Calculated properties

## the reaction BH2OC(CF3)(CHC(CF3)(O))* → BHOC(CF3)(CHC(CF3)(O))* + H* on Ir(111)
harmonic transition-state theory on optB88-vdW//rev-vdW-DF2 results
remark: the same calculation in rev-vdW-DF2 missed its lab check on barriers; a bond is so stretched that an adsorbate may be little more than its pieces; the saddle has no imaginary mode on a rigid slab; the barrier may be too low, as DFT didn't follow the whole path; the barrier may be far too high, as the path may not begin at the reactant's lowest pose
log10(kf/s⁻¹) at 200 °C: 9.0
log10(kf/s⁻¹) at 300 °C: 9.6
log10(kf/s⁻¹) at 400 °C: 10.1

## the reaction CHCHCCH2O* → CHCHCCHO* + H* on Ru(10-15)
harmonic transition-state theory on optB88-vdW//rev-vdW-DF2 results
remark: the same calculation in rev-vdW-DF2 missed its lab check on barriers
log10(kf/s⁻¹) at 200 °C: 8.8
log10(kf/s⁻¹) at 300 °C: 9.7
log10(kf/s⁻¹) at 400 °C: 10.3
log10 of the backward rate constant in site⁻¹ s⁻¹ at 300 °C and unit coverages: 5.2

## reaction Mo(CH2CHCH2)Cp(CO)2* + O* → Mo(CH2CCH2)Cp(CO)2* + OH* on Mo(321)
harmonic transition-state theory on rev-vdW-DF2 results
remark: this method missed its lab check on barriers; the barrier may be far too high, as the path may not begin at the reactant's lowest pose; only an estimate, as no saddle converged
log10 of the forward rate constant in site⁻¹ s⁻¹ at 200 °C and unit coverages: -4.6
log10 of the forward rate constant in site⁻¹ s⁻¹ at 300 °C and unit coverages: -1.3
log10 of the forward rate constant in site⁻¹ s⁻¹ at 400 °C and unit coverages: 1.0
log10 of the backward rate constant in site⁻¹ s⁻¹ at 300 °C and unit coverages: 1.4

## the reaction Nb(CH3O)2* → Nb(CH3O)* + CH3O* on Si-terminated NbSi2(10-12)
harmonic transition-state theory on RPBE//rev-vdW-DF2 results
remark: the saddle has no imaginary mode on a rigid slab
log10(kf/s⁻¹) at 200 °C: 12.7
log10(kf/s⁻¹) at 300 °C: 12.7
log10(kf/s⁻¹) at 400 °C: 12.7
log10 of the backward rate constant in site⁻¹ s⁻¹ at 300 °C and unit coverages: 9.7

## the reaction MoF6* + SiI3* → MoF5* + SiFI3* on Si-terminated tetragonal MoSi2(112)
harmonic transition-state theory on rev-vdW-DF2 results
remark: this method missed its lab check on barriers; only an estimate, as no saddle converged; further bonds break past the saddle
log10 of the forward rate constant in site⁻¹ s⁻¹ at 200 °C and unit coverages: -1.4
log10 of the forward rate constant in site⁻¹ s⁻¹ at 300 °C and unit coverages: 1.0
log10 of the forward rate constant in site⁻¹ s⁻¹ at 400 °C and unit coverages: 2.7

## elementary step H2O* → OH* + H* on O-covered Rh(111) with 11.9 preadsorbed O atoms per nm², A = 1.01 nm²
harmonic transition-state theory on optB88-vdW//rev-vdW-DF2 results
remark: the same calculation in rev-vdW-DF2 missed its lab check on clean surfaces' barriers
log10(kf/s⁻¹) at 200 °C: -2.4
log10(kf/s⁻¹) at 300 °C: 0.2
log10(kf/s⁻¹) at 400 °C: 2.1
log10 of the backward rate constant in site⁻¹ s⁻¹ at 300 °C and unit coverages: 12.4
log10 of the reactive sticking probability at 300 °C, assuming no blocking by the layer: -9.9

## AlClF2(a) → AlClF(a) + F(a) on RhAl(110)-Al/Rh
harmonic transition-state theory on rev-vdW-DF2 results
remark: this method missed its lab check on barriers
log10(kf/s⁻¹) at 200 °C: 6.4
log10(kf/s⁻¹) at 300 °C: 7.6
log10(kf/s⁻¹) at 400 °C: 8.4
log10 of the backward rate constant in site⁻¹ s⁻¹ at 300 °C and unit coverages: 11.3
log10 of the reactive sticking probability at 300 °C: 0.0

## CHOH(a) → HCO(a) + H(a) on CoAl(110)-Al/Co
harmonic transition-state theory on RPBE//rev-vdW-DF2 results
log10(kf/s⁻¹) at 200 °C: 10.0
log10(kf/s⁻¹) at 300 °C: 10.7
log10(kf/s⁻¹) at 400 °C: 11.2
log10 of the backward rate constant in site⁻¹ s⁻¹ at 300 °C and unit coverages: 1.1

## TiHNCl(a) → TiNCl(a) + H(a) on TiN(100)-N/Ti
harmonic transition-state theory on r²SCAN+rVV10//rev-vdW-DF2 results
remark: the same calculation in rev-vdW-DF2 missed its lab check on barriers
log10(kf/s⁻¹) at 200 °C: -4.8
log10(kf/s⁻¹) at 300 °C: -1.6
log10(kf/s⁻¹) at 400 °C: 0.6
log10 of the backward rate constant in site⁻¹ s⁻¹ at 300 °C and unit coverages: 7.2

## reaction Ni(EtCp)* → Ni(cyclo[C(CHCH3)CHCHCHCH])* + H* on Al/Ni-terminated NiAl(110)
harmonic transition-state theory on r²SCAN+rVV10//rev-vdW-DF2 results
remark: the same calculation in rev-vdW-DF2 missed its lab check on barriers
log10(kf/s⁻¹) at 200 °C: 3.3
log10(kf/s⁻¹) at 300 °C: 5.0
log10(kf/s⁻¹) at 400 °C: 6.2
log10 of the backward rate constant in site⁻¹ s⁻¹ at 300 °C and unit coverages: 9.8

## CH3N(CH2)NH2* → CH3NCH2* + NH2* on the Mo/N-terminated β-Mo2N(001) surface
harmonic transition-state theory on rev-vdW-DF2 results
remark: this method missed its lab check on barriers
log10(kf/s⁻¹) at 200 °C: 10.9
log10(kf/s⁻¹) at 300 °C: 11.4
log10(kf/s⁻¹) at 400 °C: 11.7
log10 of the backward rate constant in site⁻¹ s⁻¹ at 300 °C and unit coverages: -7.4

## the reaction Si2H6* → 2 SiH3* on Ru/Si-terminated CsCl-type RuSi(110)
harmonic transition-state theory on RPBE//rev-vdW-DF2 results
remark: an adsorbate has partly split; it probably has a faster way to split
log10(kf/s⁻¹) at 200 °C: 3.8
log10(kf/s⁻¹) at 300 °C: 5.5
log10(kf/s⁻¹) at 400 °C: 6.8

## SiH3I* → SiH3* + I* on the Si-terminated CoSi2(111) surface
harmonic transition-state theory on rev-vdW-DF2 results
remark: this method missed its lab check on barriers
log10(kf/s⁻¹) at 200 °C: 6.7
log10(kf/s⁻¹) at 300 °C: 7.6
log10(kf/s⁻¹) at 400 °C: 8.2
log10 of the backward rate constant in site⁻¹ s⁻¹ at 300 °C and unit coverages: -2.7
log10 of the reactive sticking probability at 300 °C: -4.9

## the reaction AlH2Cl* → AlHCl* + H* on Al-terminated γ-TiAl(110)
harmonic transition-state theory on rev-vdW-DF2 results
remark: this method missed its lab check on barriers; a bond is so stretched that an adsorbate may be little more than its pieces
log10(kf/s⁻¹) at 200 °C: 11.4
log10(kf/s⁻¹) at 300 °C: 11.7
log10(kf/s⁻¹) at 400 °C: 11.8

## reaction Al(CH3CH(CH2)CH3)* + H* → Al* + CH3CH(CH3)CH3* on Al-terminated RuAl(100)
harmonic transition-state theory on optB88-vdW//rev-vdW-DF2 results
remark: the same calculation in rev-vdW-DF2 missed its lab check on barriers; a lower minimum lies just before the saddle
log10 of the forward rate constant in site⁻¹ s⁻¹ at 200 °C and unit coverages: -1.6
log10 of the forward rate constant in site⁻¹ s⁻¹ at 300 °C and unit coverages: 1.0
log10 of the forward rate constant in site⁻¹ s⁻¹ at 400 °C and unit coverages: 2.8

## elementary step SiBrCH3* + * → CH3* + SiBr* on Si-terminated TiSi2(111) in the C54 phase
harmonic transition-state theory on optB88-vdW//rev-vdW-DF2 results
remark: the same calculation in rev-vdW-DF2 missed its lab check on barriers
log10(kf/s⁻¹) at 200 °C: -1.3
log10(kf/s⁻¹) at 300 °C: 1.2
log10(kf/s⁻¹) at 400 °C: 3.0